At the LDA level, CuLa₂Ni₄Si₃ [P4̄m2, tetragonal] (biaxially strained by -1.5% in the (110) plane, cell otherwise fixed) shows a theoretical band gap of 0.00 eV.

At the HSE12s level, AgCuHgS₄Si [I4̄, tetragonal] shows a theoretical band gap of 1.74 eV.

According to HSE06+D3(BJ), Se₅V₂ [P2₁/m, monoclinic] has a theoretical band gap of 0.00 eV.

At the HSE06 level, BaBiO₆PbSn [F4̄3m, cubic] shows a theoretical band gap of 0.00 eV.